Simulation summary

* ordered BiOBr0.5I0.5, neutral iodine-on-bromine antisite in a sheet, 24-atom cell, from the pure elements: MACE-MPA-0 (machine-learned potential) formation energy 0.45 eV
* Rb2CdPb (Cmcm), neutral Pb vacancy, 32-atom cell, from the pure elements: DFT-LDA (remark: doubtful: it includes the strain energy of another functional's geometry) formation energy 1.43 eV
* MgCd2Zn4Te7 (R3m, #160), neutral native magnesium interstitial, 42-atom cell, from the pure elements: SOGGA (remark: doubtful: it includes the strain energy of another functional's geometry) formation energy 0.79 eV
* Hf2ZrC3 (P-3m1), neutral C vacancy (site 3 of 4), 36-atom cell, from the pure elements: HSE06 hybrid DFT (remark: doubtful: it includes the strain energy of another functional's geometry) formation energy 0.82 eV
* Mg2MoPd9 (P4/mmm), neutral Pd-on-Mo antisite, 48-atom cell, from the pure elements: DFT (PBEsol) formation energy 0.30 eV
* V5W11 (P4/mmm, #123), neutral tungsten monovacancy (site 4 of 4), 32-atom cell, V-rich: SOGGA (remark: doubtful: it includes the strain energy of another functional's geometry) formation energy 4.50 eV
* Tl2PbHfS4 (C2/c, #15), neutral thallium monovacancy, 32-atom cell, from the pure elements: HSE06 hybrid DFT (remark: doubtful: it includes the strain energy of another functional's geometry) formation energy 1.53 eV
* EuCl2 (Pnma), neutral Cl vacancy (3-fold site), 24-atom cell, Eu-rich: MACE-MPA-0 (machine-learned potential) formation energy 0.09 eV
* Sb2S2Se (C2/m, #12), neutral sulfur monovacancy (2-fold site), 30-atom cell, from the pure elements: rVV10 formation energy 1.53 eV
* MoVTe4 (P-3m1, #164), neutral molybdenum-on-tellurium antisite (site 3 of 4), 36-atom cell, from the pure elements: r2SCAN+rVV10 (remark: doubtful) formation energy 3.17 eV
* Ga2AlPAs2 (P3m1, #156), neutral gallium monovacancy (site 1 of 4), 48-atom cell, from the pure elements: HSE06 hybrid DFT (remark: doubtful: it includes the strain energy of another functional's geometry) formation energy 4.32 eV
* Sc2PdZn5 (P21/m, #11), neutral palladium monovacancy, 32-atom cell, from the pure elements: MACE-MPA-0 (machine-learned potential) formation energy 1.68 eV